First-principles data

According to PBEsol, the band of the rock of NH2 bonded to Hf and Si (one mode per cell) at the reacting site after the step N-H* + Hf(NEtMe)4 → N-Hf(NEtMe)3* + HNEtMe on NH2-terminated α-cristobalite SiO2(101) (4.9 NH2/nm²) (cell area 1.6 nm²) (remark: such values missed their lab check in r2SCAN+rVV10; one of several forms of this termination; the product may have lower forms; less sure, as it couples to atoms that were held) has a harmonic wavenumber of 491 cm⁻¹.